Relaxed structures from a DFT study of these cases:
- an O vacancy with added Se near the interface of amorphous SiO2 on amorphous InGaZnO4
- an O vacancy near the interface of amorphous SiO2 on amorphous InGaZnO4

They can include metastable forms and reference structures, such as a clean host or a free molecule. Learned potentials proposed many of the starting structures, and made any amorphous part.

A periodic cell (Ga20In20O149SeSi35Zn20, charge +5, net moment 1 μB), relaxed in r2SCAN:
245
Lattice="11 0 0 0 11 0 0 0 26.3236" pbc="T T T"
O 6.919 4.577 0.082
Si 9.29 10.136 0.072
O 7.609 10.036 0.174
O 4.683 10.317 0.168
O 6.72 1.941 0.443
O 9.749 0.61 0.46
Zn 0.479 5.833 0.509
O 1.552 7.517 0.532
Zn 8.822 2.207 0.583
O 4.64 3.827 0.557
Ga 6.244 0.205 0.717
O 2.151 2.563 0.714
O 2.016 10.448 0.835
In 5.418 5.859 0.929
O 9.575 6.033 1.004
O 6.688 7.51 1.139
O 9.998 9.118 1.153
Ga 0.914 8.833 1.848
Zn 3.015 3.939 1.933
In 8.671 7.614 1.899
In 1.873 1.08 2.182
O 9.055 3.279 2.166
O 1.074 4.814 2.162
O 6.019 10.885 2.501
Zn 4.563 9.491 2.609
O 4.279 5.503 2.679
Ga 10.709 3.712 2.841
O 2.687 8.551 2.822
O 10.913 7.604 3.084
O 5.961 2.962 3.165
O 0.685 10.318 3.2
O 0.449 2.112 3.327
O 3.468 0.028 3.357
O 3.126 2.631 3.458
Zn 7.815 2.631 3.463
O 8.141 8.627 3.647
Zn 3.655 7.095 3.707
Ga 5.522 4.627 3.787
Zn 0.796 6.035 3.786
Zn 7.423 10.384 3.775
O 6.985 5.74 3.92
In 5.011 1.308 3.99
O 8.521 0.958 4.147
Ga 2.232 9.894 4.144
O 5.098 8.359 4.245
O 10.353 4.656 4.46
In 10.61 0.687 4.619
Zn 6.822 7.535 4.806
In 9.936 8.307 4.799
O 2.357 6.277 4.921
Ga 2.508 2.268 5.163
O 6.24 0.01 5.259
In 8.384 5.047 5.361
O 1.668 0.648 5.468
O 7.31 3.239 5.528
O 4.742 4.692 5.475
O 2.551 9.118 5.741
O 10.029 10.065 5.818
O 4.206 1.966 5.939
O 8.581 7.051 5.877
Zn 5.053 9.473 5.905
Zn 10.846 3.769 6.228
Ga 3.072 5.054 6.16
O 0.164 7.218 6.181
In 7.92 1.266 6.283
O 10.089 1.97 6.251
O 1.851 3.636 6.295
Ga 1.903 7.604 6.54
Ga 5.644 3.566 6.696
O 6.162 8.082 6.913
O 9.455 4.853 7.285
In 1.989 10.592 7.295
O 3.078 6.411 7.426
O 6.179 1.92 7.529
Ga 9.913 6.746 7.484
O 4.21 10.293 7.487
O 6.578 4.96 7.635
Ga 4.516 1.118 7.691
Zn 9.844 9.978 7.74
Zn 5.286 6.569 7.858
O 7.837 10.716 7.893
O 4.07 3.951 8.004
Ga 7.373 8.865 8.056
Zn 10.463 1.776 8.227
O 9.107 8.23 8.335
O 1.643 8.697 8.255
O 2.75 1.373 8.405
O 8.584 2.244 8.41
O 0.269 0.038 8.48
Ga 2.438 3.2 8.529
Ga 7.968 4.016 8.521
O 0.602 3.325 8.81
O 0.295 6.285 8.818
Ga 7.056 1.208 9.182
O 4.336 7.685 9.294
In 2.206 7.024 9.443
O 5.128 0.749 9.604
Ga 10.778 4.75 9.64
In 4.657 9.711 9.584
O 6.699 8.93 9.81
O 6.721 3.156 9.865
Zn 4.988 3.997 9.854
O 8.929 4.885 9.897
Zn 0.868 9.688 9.982
O 3.152 3.261 10.406
O 6.138 5.833 10.477
O 2.827 10.147 10.716
In 2.97 1.209 10.78
O 7.682 0.581 10.86
Ga 4.82 6.97 10.949
O 10.2 10.201 10.898
Ga 7.875 5.875 11.015
O 3.294 5.953 10.951
In 8.25 9.515 11.073
O 1.294 8.059 11.195
O 0.476 4.986 11.354
O 9.604 2.474 11.602
O 8.809 7.315 11.648
In 7.577 2.547 11.682
Ga 10.37 0.807 11.787
Zn 2.43 4.468 11.792
O 1.118 1.401 11.884
O 4.643 8.473 12.043
In 0.005 6.888 12.308
O 5.703 2.897 12.53
O 7.697 4.681 12.539
Zn 10.681 3.732 12.629
In 2.566 8.848 12.732
O 3.561 1.291 12.866
O 7.376 9.267 13.206
O 5.961 0.35 13.268
Ga 5.553 9.516 13.286
Si 5.02 1.701 13.431
Se 6.24 4.96 13.504
O 9.716 10.968 13.457
Zn 8.383 7.649 13.61
O 2.049 4.293 13.689
O 10.202 5.452 13.694
O 10.225 8.319 13.686
O 1.836 6.953 13.779
O 1.212 10.16 13.787
In 1.727 1.433 13.947
Zn 7.818 0.156 14.039
O 10.843 2.449 14.077
Si 10.66 9.8 14.167
O 4.09 9.332 14.432
O 7.052 6.432 14.462
O 8.138 2.098 14.557
Si 2.094 5.6 14.621
O 4.973 2.17 14.94
Si 9.658 2.419 15.152
Si 10.089 5.349 15.283
In 6.57 3.184 15.631
O 3.371 5.635 15.624
O 9.528 3.922 15.748
O 10.301 9.865 15.752
O 2.082 1.857 15.877
O 0.676 5.481 15.899
O 9.131 6.475 15.953
Si 7.504 6.236 16.103
Si 4.135 9.681 16.052
O 5.475 10.59 16.202
O 9.989 1.398 16.336
O 2.804 10.428 16.52
O 7.941 10.841 16.453
O 7.087 4.822 16.653
Si 9.569 10.894 16.752
O 6.812 7.432 16.909
O 4.38 8.393 16.966
Si 2.438 0.912 17.114
O 4.561 3.705 17.064
Si 3.74 5.101 17.132
Si 6.545 0.162 17.253
O 6.301 1.807 17.383
Si 0.823 5.414 17.667
O 2.309 4.836 17.84
Si 5.444 7.518 17.812
O 3.745 1.384 17.99
O 4.688 6.099 17.95
Si 4.902 2.47 18.07
O 0.677 6.949 18.115
O 1.244 0.816 18.18
O 10.7 4.49 18.345
O 9.908 10.653 18.288
O 6.48 10.607 18.738
Si 10.922 0.673 19.084
O 10.103 2.064 19.214
O 5.91 8.121 19.232
O 5.308 3.004 19.511
O 2.633 8.067 19.489
Si 1.164 7.399 19.613
Si 10.386 3.571 19.696
Si 5.907 9.617 19.904
O 4.352 9.918 20.215
O 0.176 8.452 20.328
O 0.301 0.079 20.515
O 3.153 4.104 20.479
O 1.275 6.034 20.464
O 0.702 3.523 20.614
O 9.162 4.138 20.61
Si 4.709 3.847 20.763
Si 3.346 8.783 20.772
O 5.378 5.315 20.89
Si 1.762 4.626 21.087
Si 0.627 9.704 21.289
O 6.717 9.81 21.262
O 4.078 7.617 21.625
O 2.2 9.521 21.628
O 4.915 2.996 22.105
Si 5.045 6.398 22.055
Si 8.824 3.992 22.2
O 7.524 3.073 22.436
O 6.472 7.014 22.438
O 1.867 4.807 22.681
O 10.871 9.735 22.691
O 8.904 8.054 22.839
Si 6.786 10.402 22.795
O 6.112 0.864 22.914
Si 6.136 2.46 23.017
O 10.139 3.425 22.958
O 8.543 5.428 22.95
O 8.379 10.632 23.047
Si 7.865 6.892 23.199
O 4.352 5.585 23.301
Si 9.457 9.485 23.381
Si 2.91 5.079 23.881
O 6.121 9.413 23.864
O 5.858 2.959 24.537
Si 10.56 3.442 24.523
O 2.969 3.695 24.74
O 0.727 2.371 24.805
O 2.366 6.332 24.774
O 7.596 6.917 24.817
O 9.696 9.49 24.977
O 10.864 4.949 25.127
O 2.812 9.105 25.095
O 2.966 0.929 25.16
O 9.136 3.181 25.316
Si 2.238 2.391 25.412
In 8.702 5.295 25.623
In 6.215 8.461 25.627
Si 2.759 7.592 25.719
Si 3.103 10.486 25.925
Si 5.964 3.268 26.115
O 4.321 7.327 26.195

A periodic cell (Ga20In20O149SeSi35Zn20, charge +6), relaxed in r2SCAN:
245
Lattice="11 0 0 0 11 0 0 0 26.3236" pbc="T T T"
O 6.916 4.57 0.089
Si 9.283 10.136 0.076
O 7.601 10.028 0.169
O 4.67 10.301 0.196
O 6.713 1.934 0.441
O 9.736 0.605 0.486
Zn 0.478 5.832 0.504
O 1.554 7.513 0.537
Zn 8.813 2.206 0.601
O 4.635 3.819 0.555
Ga 6.242 0.199 0.715
O 2.153 2.557 0.716
O 1.999 10.433 0.837
In 5.414 5.855 0.924
O 9.575 6.043 0.988
O 6.673 7.512 1.15
O 9.99 9.11 1.151
Ga 0.912 8.835 1.837
Zn 3.006 3.936 1.934
In 8.656 7.606 1.892
In 1.864 1.075 2.176
O 9.041 3.284 2.18
O 1.068 4.806 2.16
O 6.025 10.883 2.505
Zn 4.561 9.493 2.578
O 4.277 5.497 2.677
Ga 10.698 3.706 2.841
O 2.709 8.553 2.823
O 10.926 7.602 3.079
O 5.963 2.962 3.167
O 0.69 10.305 3.208
O 3.472 0.027 3.346
O 0.442 2.104 3.324
O 3.119 2.626 3.459
Zn 7.819 2.626 3.486
O 8.141 8.634 3.648
Zn 3.664 7.092 3.703
Ga 5.524 4.63 3.788
Zn 0.799 6.027 3.78
Zn 7.424 10.386 3.781
O 6.979 5.75 3.933
In 5.013 1.305 3.988
Ga 2.241 9.895 4.148
O 8.525 0.949 4.176
O 5.118 8.348 4.239
O 10.36 4.652 4.463
In 10.621 0.682 4.627
Zn 6.838 7.544 4.835
In 9.954 8.314 4.788
O 2.36 6.284 4.915
Ga 2.519 2.265 5.173
O 6.233 10.996 5.256
In 8.388 5.044 5.361
O 1.681 0.64 5.468
O 7.32 3.229 5.511
O 4.742 4.685 5.473
O 2.587 9.113 5.74
O 8.577 7.06 5.842
O 10.05 10.06 5.822
O 4.218 1.961 5.939
Zn 5.038 9.464 5.905
Zn 10.86 3.78 6.234
Ga 3.075 5.061 6.156
O 0.164 7.217 6.175
In 7.919 1.259 6.293
O 10.1 1.974 6.264
O 1.862 3.637 6.294
Ga 1.907 7.606 6.537
Ga 5.64 3.567 6.702
O 6.18 8.075 6.898
O 9.463 4.869 7.271
In 2.011 10.591 7.304
O 3.076 6.411 7.425
O 6.194 1.923 7.526
Ga 9.942 6.745 7.504
O 4.228 10.291 7.494
O 6.6 4.962 7.611
Ga 4.532 1.117 7.701
Zn 9.859 9.974 7.745
Zn 5.308 6.562 7.879
O 7.854 10.721 7.892
O 4.092 3.95 8.013
Ga 7.382 8.873 8.056
Zn 10.473 1.78 8.237
O 1.632 8.7 8.247
O 9.114 8.226 8.316
O 2.762 1.378 8.399
O 8.602 2.257 8.404
O 0.28 0.047 8.475
Ga 2.453 3.206 8.534
Ga 7.974 4.027 8.528
O 0.611 3.331 8.801
O 0.312 6.282 8.82
Ga 7.064 1.214 9.194
O 4.346 7.687 9.287
In 2.217 7.032 9.444
O 5.146 0.752 9.6
In 4.668 9.714 9.61
Ga 10.789 4.749 9.652
O 6.713 8.937 9.806
O 6.745 3.155 9.866
Zn 4.999 3.977 9.88
O 8.938 4.91 9.884
Zn 0.869 9.693 9.992
O 3.155 3.265 10.408
O 6.144 5.838 10.449
O 2.818 10.158 10.689
In 2.953 1.215 10.789
O 7.689 0.586 10.866
Ga 4.827 6.971 10.95
O 10.199 10.225 10.874
Ga 7.877 5.885 11.012
O 3.297 5.962 10.957
In 8.253 9.518 11.096
O 1.298 8.07 11.193
O 0.485 4.991 11.358
O 9.602 2.492 11.589
O 8.81 7.326 11.646
In 7.577 2.552 11.713
Ga 10.364 0.823 11.791
Zn 2.438 4.476 11.801
O 1.11 1.42 11.886
O 4.644 8.497 12.018
In 0.011 6.892 12.311
O 5.682 2.885 12.499
O 7.684 4.699 12.534
Zn 10.689 3.735 12.636
In 2.566 8.844 12.751
O 3.553 1.268 12.864
O 7.375 9.263 13.209
O 5.963 0.347 13.269
Ga 5.552 9.518 13.288
Si 5.014 1.696 13.417
O 9.701 10.964 13.44
Se 6.232 5.003 13.504
Zn 8.392 7.652 13.619
O 2.037 4.29 13.69
O 10.196 5.458 13.689
O 10.23 8.325 13.681
O 1.835 6.949 13.773
O 1.207 10.171 13.776
In 1.726 1.443 13.955
Zn 7.81 0.152 14.074
O 10.829 2.441 14.071
Si 10.656 9.809 14.16
O 4.086 9.315 14.428
O 8.126 2.113 14.543
O 7.04 6.444 14.462
Si 2.086 5.598 14.626
O 4.96 2.177 14.921
Si 9.644 2.428 15.149
Si 10.084 5.357 15.279
In 6.548 3.188 15.629
O 3.368 5.633 15.621
O 9.524 3.931 15.743
O 10.296 9.879 15.744
O 2.072 1.867 15.883
O 0.671 5.487 15.895
O 9.122 6.486 15.941
Si 4.125 9.678 16.049
Si 7.498 6.24 16.108
O 5.466 10.587 16.189
O 9.969 1.408 16.334
O 7.93 10.842 16.431
O 2.794 10.433 16.504
O 7.083 4.822 16.642
Si 9.558 10.901 16.748
O 6.802 7.434 16.91
O 4.37 8.396 16.971
Si 2.428 0.912 17.114
O 4.557 3.701 17.059
Si 3.735 5.097 17.13
Si 6.535 0.159 17.242
O 6.29 1.803 17.375
Si 0.819 5.414 17.668
O 2.303 4.829 17.836
Si 5.433 7.516 17.814
O 4.682 6.095 17.948
O 3.735 1.381 17.99
Si 4.893 2.466 18.07
O 0.679 6.948 18.116
O 1.231 0.807 18.174
O 10.693 4.493 18.343
O 9.888 10.658 18.284
O 6.477 10.598 18.726
Si 10.908 0.675 19.081
O 10.094 2.067 19.211
O 5.901 8.116 19.235
O 5.301 3.004 19.508
O 2.633 8.064 19.494
Si 1.162 7.398 19.615
Si 10.38 3.573 19.694
Si 5.902 9.614 19.896
O 4.35 9.921 20.217
O 0.173 8.453 20.326
O 0.287 0.081 20.512
O 3.148 4.11 20.478
O 1.269 6.036 20.472
O 0.695 3.523 20.614
O 9.159 4.144 20.613
Si 4.704 3.85 20.759
Si 3.342 8.787 20.774
O 5.373 5.318 20.893
Si 1.756 4.625 21.087
Si 0.623 9.707 21.283
O 6.714 9.81 21.257
O 4.075 7.625 21.635
O 2.195 9.529 21.626
O 4.909 2.999 22.102
Si 5.038 6.402 22.056
Si 8.82 3.99 22.2
O 7.52 3.07 22.434
O 6.466 7.017 22.446
O 1.862 4.795 22.685
O 10.868 9.735 22.688
Si 6.78 10.406 22.785
O 6.105 0.864 22.917
O 8.902 8.049 22.853
Si 6.13 2.462 23.01
O 10.132 3.416 22.962
O 8.538 5.42 22.968
O 8.372 10.626 23.05
Si 7.86 6.887 23.204
O 4.346 5.589 23.305
Si 9.458 9.483 23.379
Si 2.908 5.071 23.878
O 6.112 9.419 23.863
O 5.858 2.963 24.534
Si 10.561 3.43 24.52
O 2.974 3.686 24.743
O 0.731 2.364 24.806
O 2.356 6.315 24.786
O 7.586 6.915 24.823
O 9.696 9.507 24.977
O 10.861 4.941 25.126
O 2.81 9.096 25.096
O 2.967 0.919 25.172
O 9.145 3.177 25.332
Si 2.241 2.383 25.412
In 8.696 5.288 25.615
In 6.211 8.45 25.623
Si 2.757 7.582 25.717
Si 3.095 10.474 25.93
Si 5.963 3.26 26.11
O 4.321 7.318 26.189

A periodic cell (Ga20In20O149SeSi35Zn20, charge +4), relaxed in HSE06:
245
Lattice="11 0 0 0 11 0 0 0 26.3236" pbc="T T T"
O 6.897 4.594 0.106
Si 9.32 10.129 0.057
O 4.691 10.379 0.099
O 7.63 10.032 0.196
O 9.81 0.591 0.344
Zn 8.882 2.177 0.415
O 6.72 1.949 0.45
Zn 0.474 5.871 0.495
O 1.581 7.544 0.536
O 4.635 3.823 0.554
Ga 6.247 0.204 0.699
O 2.109 2.558 0.696
O 2.059 10.47 0.834
In 5.4 5.866 0.931
O 9.591 6.094 1.02
O 6.71 7.486 1.095
O 10.022 9.12 1.147
Zn 3.003 3.929 1.912
In 8.673 7.661 1.865
Ga 0.909 8.847 1.85
O 9.134 3.268 2.012
In 1.863 1.083 2.172
O 1.079 4.819 2.153
O 5.992 10.894 2.483
O 4.287 5.508 2.684
Zn 4.537 9.517 2.655
Ga 10.709 3.696 2.789
O 2.673 8.57 2.842
O 10.94 7.633 3.113
Zn 7.834 2.554 3.16
O 5.993 2.953 3.238
O 0.679 10.36 3.165
O 3.445 0.041 3.396
O 0.502 2.146 3.385
O 3.151 2.627 3.428
O 8.13 8.636 3.621
Zn 3.628 7.097 3.721
Ga 5.502 4.616 3.809
Zn 0.79 6.025 3.762
Zn 7.417 10.412 3.756
O 6.958 5.728 3.902
In 4.987 1.321 4.006
O 8.506 1.005 4.119
Ga 2.189 9.915 4.149
O 5.078 8.362 4.256
O 10.314 4.645 4.414
In 10.569 0.706 4.595
Zn 6.809 7.533 4.745
In 9.905 8.29 4.788
O 2.333 6.276 4.945
Ga 2.44 2.268 5.102
O 6.223 0.05 5.252
In 8.383 5.036 5.279
O 1.616 0.649 5.468
O 4.709 4.706 5.492
O 7.254 3.33 5.69
O 2.453 9.126 5.744
O 8.548 7.029 5.839
O 10.014 10.059 5.76
O 4.125 1.964 5.922
Zn 5.083 9.514 5.9
In 7.85 1.326 6.225
O 10.027 1.968 6.241
O 1.781 3.643 6.208
Zn 10.797 3.758 6.183
Ga 3.033 5.024 6.2
O 0.119 7.22 6.194
Ga 1.866 7.585 6.505
Ga 5.616 3.605 6.724
O 6.138 8.117 6.928
O 9.386 4.867 7.273
In 1.927 10.59 7.282
O 3.04 6.431 7.43
O 6.089 1.927 7.541
Ga 9.861 6.744 7.47
O 4.152 10.3 7.471
Ga 4.435 1.127 7.647
Zn 9.791 10 7.669
O 6.425 4.975 7.799
Zn 5.219 6.632 7.83
O 7.793 10.742 7.856
O 3.937 3.961 7.976
Ga 7.347 8.897 8.055
Zn 10.401 1.778 8.207
O 9.071 8.245 8.299
O 1.615 8.711 8.28
O 2.698 1.351 8.424
O 8.523 2.262 8.406
O 0.209 0.032 8.462
Ga 7.931 4.035 8.487
Ga 2.382 3.164 8.598
O 0.554 3.327 8.814
O 0.248 6.288 8.825
Ga 6.999 1.218 9.144
O 4.308 7.702 9.313
In 2.163 7.032 9.426
In 4.613 9.72 9.535
O 5.064 0.739 9.611
Ga 10.739 4.756 9.644
Zn 4.974 4.063 9.771
O 6.673 8.957 9.808
O 6.67 3.152 9.863
O 8.889 4.864 9.9
Zn 0.829 9.68 9.969
O 3.14 3.238 10.421
O 6.108 5.84 10.592
O 7.636 0.587 10.819
In 3.03 1.187 10.804
O 2.832 10.132 10.754
O 3.259 5.951 10.904
O 10.173 10.197 10.924
Ga 7.862 5.864 11.034
Ga 4.777 6.981 10.959
In 8.22 9.543 11.053
O 1.268 8.044 11.21
O 0.442 4.972 11.363
In 7.585 2.547 11.612
O 9.602 2.423 11.657
O 8.811 7.298 11.651
Ga 10.402 0.779 11.831
Zn 2.419 4.475 11.787
O 1.155 1.339 11.913
O 4.611 8.432 12.108
In 10.991 6.873 12.318
O 7.737 4.655 12.549
O 5.782 2.905 12.601
Zn 10.661 3.717 12.654
In 2.551 8.833 12.721
O 3.601 1.336 12.892
O 7.368 9.265 13.175
O 5.977 0.347 13.286
Ga 5.548 9.516 13.288
Si 5.063 1.71 13.47
Se 6.308 4.886 13.542
O 9.74 10.94 13.494
Zn 8.365 7.647 13.595
O 2.089 4.326 13.696
O 10.239 5.43 13.725
O 10.22 8.294 13.705
O 1.854 6.969 13.799
O 1.219 10.119 13.821
Zn 7.838 0.158 14.026
In 1.757 1.379 13.959
O 10.889 2.417 14.093
Si 10.668 9.761 14.197
O 7.119 6.379 14.49
O 4.122 9.36 14.465
O 8.195 2.061 14.627
Si 2.127 5.62 14.632
O 5.037 2.164 14.979
Si 9.721 2.38 15.185
Si 10.139 5.32 15.31
O 3.401 5.65 15.639
In 6.647 3.156 15.664
O 9.604 3.885 15.774
O 10.3 9.817 15.779
O 2.12 1.782 15.883
O 0.724 5.481 15.915
O 9.189 6.43 16.001
Si 7.565 6.199 16.125
Si 4.191 9.675 16.079
O 5.517 10.597 16.248
O 10.066 1.35 16.353
O 7.977 10.847 16.525
O 2.859 10.386 16.587
O 7.145 4.791 16.682
Si 9.604 10.864 16.785
O 6.883 7.398 16.934
O 4.464 8.374 16.961
Si 2.482 0.877 17.142
O 4.578 3.712 17.079
Si 3.779 5.117 17.142
Si 6.577 0.173 17.302
O 6.329 1.815 17.423
Si 0.86 5.424 17.678
Si 5.514 7.506 17.823
O 2.352 4.874 17.861
O 3.776 1.39 18.003
O 4.742 6.098 17.958
Si 4.922 2.483 18.085
O 0.68 6.954 18.126
O 1.301 0.78 18.216
O 10.75 4.476 18.332
O 9.967 10.619 18.312
O 6.498 10.623 18.784
Si 10.97 0.649 19.102
O 10.161 2.042 19.192
O 5.964 8.129 19.238
O 5.311 3.017 19.526
O 2.629 8.076 19.493
Si 1.167 7.4 19.623
Si 10.418 3.552 19.674
Si 5.931 9.613 19.929
O 4.371 9.892 20.226
O 0.186 8.446 20.35
O 0.321 0.07 20.544
O 3.166 4.103 20.523
O 9.163 4.092 20.542
O 1.288 6.029 20.454
O 0.721 3.524 20.606
Si 4.722 3.846 20.79
Si 3.351 8.773 20.778
O 5.391 5.312 20.911
Si 1.767 4.63 21.1
Si 0.642 9.692 21.316
O 6.73 9.821 21.284
O 4.064 7.594 21.618
O 2.216 9.515 21.638
O 4.945 2.982 22.114
Si 8.832 4.003 22.14
Si 5.037 6.391 22.071
O 7.548 3.07 22.416
O 6.437 7.038 22.474
O 1.849 4.837 22.687
O 10.89 9.707 22.715
O 8.53 5.464 22.777
O 8.882 8.066 22.793
Si 6.825 10.415 22.813
O 6.153 0.873 22.94
O 10.168 3.497 22.896
Si 6.173 2.469 23.029
O 8.419 10.64 23.041
Si 7.87 6.883 23.16
O 4.333 5.572 23.297
Si 9.462 9.463 23.382
Si 2.889 5.098 23.891
O 6.171 9.43 23.885
O 5.89 2.978 24.541
Si 10.536 3.524 24.477
O 2.936 3.714 24.745
O 0.682 2.427 24.78
O 2.38 6.368 24.77
O 7.636 6.873 24.778
O 9.658 9.406 24.974
O 2.909 0.95 25.122
O 10.855 4.996 25.121
O 2.818 9.129 25.086
O 9.08 3.255 25.191
Si 2.185 2.406 25.394
In 6.273 8.44 25.609
In 8.707 5.301 25.703
Si 2.775 7.624 25.719
Si 3.11 10.52 25.902
Si 5.968 3.277 26.124
O 4.337 7.346 26.187

A periodic cell (Ga20In20O149SeSi35Zn20, charge +3, net moment 1 μB), relaxed in HSE06:
245
Lattice="11 0 0 0 11 0 0 0 26.3236" pbc="T T T"
O 6.892 4.54 0.038
Si 9.317 10.08 0.037
O 4.683 10.315 0.066
O 7.632 10.002 0.205
O 9.841 0.538 0.295
Zn 8.872 2.096 0.34
O 6.71 1.908 0.435
Zn 0.495 5.824 0.385
O 4.631 3.793 0.534
O 1.585 7.503 0.531
O 2.058 2.491 0.599
Ga 6.228 0.158 0.655
O 2.062 10.395 0.773
In 5.439 5.81 0.939
O 9.615 6.045 0.937
O 6.723 7.44 1.091
O 10.041 9.082 1.117
Zn 2.979 3.884 1.779
In 8.713 7.608 1.794
Ga 0.893 8.821 1.819
O 9.118 3.252 1.881
In 1.811 1.036 2.067
O 1.061 4.78 2.061
O 5.941 10.861 2.434
O 4.252 5.469 2.643
Zn 4.469 9.489 2.602
Ga 10.66 3.692 2.699
O 2.604 8.541 2.868
Zn 7.769 2.61 2.997
O 10.891 7.618 3.107
O 0.634 10.378 3.052
O 3.106 2.539 3.208
O 5.937 2.949 3.16
O 0.484 2.165 3.325
O 3.409 10.978 3.353
O 8.115 8.675 3.473
Zn 0.731 5.974 3.63
Zn 3.599 7.043 3.617
O 6.941 5.65 3.709
Zn 7.427 10.451 3.672
Ga 5.451 4.58 3.805
In 4.938 1.299 3.873
O 8.448 1.083 3.989
Ga 2.098 9.953 4.134
O 5.048 8.318 4.196
O 10.207 4.674 4.294
Zn 6.786 7.486 4.415
In 10.483 0.72 4.482
O 2.298 6.183 4.838
In 9.804 8.262 4.768
Ga 2.299 2.288 4.861
O 6.233 0.095 5.181
In 8.302 5.077 5.246
O 1.541 0.639 5.302
O 4.687 4.794 5.485
O 7.132 3.405 5.649
O 9.867 10.086 5.627
O 4.022 2.024 5.664
O 8.326 7.085 5.69
O 2.028 9.112 5.732
Zn 5.24 9.475 5.811
O 1.64 3.682 5.88
In 7.787 1.428 6.127
O 9.949 2.006 6.123
Zn 10.714 3.785 6.061
Ga 2.981 4.905 6.248
O 0.005 7.198 6.216
Ga 1.799 7.399 6.158
Ga 5.548 3.678 6.763
O 5.96 8.156 7.119
O 4.045 10.287 7.118
O 9.327 4.921 7.224
In 1.685 10.649 7.176
Ga 4.315 1.092 7.254
O 2.897 6.513 7.379
O 5.914 1.939 7.477
Zn 9.629 10.074 7.542
Ga 9.875 6.704 7.581
O 3.715 3.988 7.779
O 6.366 4.998 7.836
O 7.658 10.679 7.784
Zn 5.167 6.565 7.862
Zn 10.298 1.858 8.14
Ga 7.306 8.84 8.098
O 2.695 1.266 8.158
O 8.378 2.28 8.213
O 9.069 8.255 8.217
O 0.019 0.094 8.301
Ga 7.865 4.061 8.554
Ga 2.442 2.981 8.682
O 2.004 9.106 8.665
O 0.608 3.301 8.785
O 0.266 6.28 8.873
Ga 6.867 1.124 8.999
In 4.06 9.674 9.167
In 2.136 7.126 9.339
O 5.074 0.453 9.512
O 4.323 7.561 9.489
Ga 10.814 4.693 9.705
O 6.659 3.157 9.849
O 8.974 4.772 9.91
O 6.894 8.777 9.928
Zn 1.12 9.757 10.313
O 3.301 3.013 10.364
Zn 5.13 4.138 10.361
O 7.766 0.584 10.525
O 6.451 5.965 10.711
Ga 5.707 7.607 10.776
In 8.503 9.712 10.939
O 2.997 10.201 11.021
O 10.484 10.353 11.005
In 3.799 1.12 11.161
O 1.572 7.893 11.227
O 0.55 4.867 11.398
Ga 8.118 5.624 11.366
In 7.705 2.405 11.513
O 9.774 2.347 11.556
O 3.99 5.174 11.599
Zn 2.131 3.75 11.775
O 9.129 7.072 11.817
Ga 10.79 0.904 12.003
O 1.463 1.715 12.103
O 5.692 2.007 12.126
O 4.973 8.413 12.249
In 0.26 6.806 12.468
O 7.962 4.229 12.618
Zn 10.307 3.792 12.715
O 7.748 9.497 12.836
In 2.885 8.845 12.864
Se 4.87 5.482 13.073
O 3.731 1.035 13.335
O 10.1 0.041 13.571
Si 5.279 1.437 13.614
O 2.144 6.797 13.635
Zn 8.657 7.91 13.566
O 2.332 4.063 13.726
Ga 5.923 9.204 13.667
O 10.296 5.438 13.786
O 10.53 8.35 13.759
O 1.504 10.092 13.848
O 6.131 0.075 13.88
Zn 8.107 0.085 14.011
In 1.97 1.87 14.178
O 10.954 2.66 14.249
Si 2.858 5.493 14.257
Si 10.978 9.819 14.265
O 8.352 1.991 14.369
In 7.112 3.729 14.557
O 6.956 7.938 14.633
O 4.221 9.139 14.608
O 5.477 2.577 14.695
Si 9.698 2.426 15.2
O 6.386 5.447 15.26
Si 9.913 5.397 15.343
O 9.154 3.949 15.653
O 8.797 6.529 15.651
Si 7.168 6.754 15.734
O 3.333 5.613 15.767
O 10.468 9.924 15.817
O 2.172 1.877 16.136
O 0.252 5.52 16.191
Si 4.181 9.582 16.192
O 9.994 1.448 16.419
O 5.501 10.491 16.396
O 8.029 10.78 16.538
O 2.867 10.391 16.623
Si 9.645 10.902 16.806
O 4.465 3.649 17.133
O 4.36 8.302 17.135
O 6.747 7.186 17.206
Si 6.62 0.134 17.34
Si 2.558 0.854 17.292
Si 3.624 5.009 17.253
O 6.377 1.738 17.455
Si 0.658 5.437 17.756
O 2.146 4.822 17.889
Si 5.349 7.377 18.009
O 3.88 1.312 18.121
Si 5.021 2.445 18.052
O 4.529 5.999 18.15
O 0.603 6.959 18.295
O 10.015 10.628 18.33
O 1.372 0.739 18.369
O 10.568 4.5 18.479
O 6.595 10.483 18.808
Si 10.993 0.628 19.175
O 10.162 2.006 19.272
O 5.828 8.029 19.406
O 5.39 3.042 19.503
O 2.62 8.118 19.588
Si 1.179 7.395 19.734
Si 10.351 3.523 19.752
Si 5.934 9.563 19.961
O 4.396 9.924 20.32
O 3.145 4.015 20.485
O 0.203 8.421 20.502
O 0.281 0.05 20.635
O 9.061 4.031 20.593
O 1.366 6.041 20.577
O 0.667 3.536 20.669
Si 4.715 3.813 20.74
O 5.325 5.302 20.931
Si 3.363 8.808 20.86
Si 1.781 4.587 21.107
O 6.759 9.745 21.316
Si 0.658 9.695 21.409
O 4.044 7.612 21.723
O 2.237 9.565 21.731
O 4.913 2.952 22.085
Si 5.016 6.382 22.092
Si 8.777 3.944 22.178
O 7.503 3.021 22.479
O 6.443 6.992 22.473
O 1.894 4.744 22.704
O 8.888 8.019 22.777
O 10.9 9.706 22.812
Si 6.81 10.365 22.818
O 6.11 0.812 22.917
O 10.139 3.418 22.864
O 8.518 5.398 22.872
Si 6.109 2.407 23.009
O 8.399 10.6 23.087
Si 7.867 6.848 23.165
O 4.358 5.556 23.349
Si 9.447 9.416 23.39
Si 2.922 5.021 23.898
O 6.147 9.399 23.907
Si 10.542 3.446 24.423
O 5.812 2.882 24.533
O 0.69 2.341 24.678
O 2.974 3.619 24.72
O 2.386 6.252 24.832
O 7.639 6.858 24.786
O 2.832 9.036 25.044
O 9.609 9.302 24.983
O 2.908 0.86 25.054
O 9.086 3.188 25.146
O 10.866 4.916 25.062
Si 2.181 2.318 25.308
In 8.711 5.234 25.632
In 6.272 8.385 25.606
Si 2.789 7.55 25.722
Si 3.11 10.439 25.841
Si 5.946 3.228 26.092
O 4.343 7.295 26.215
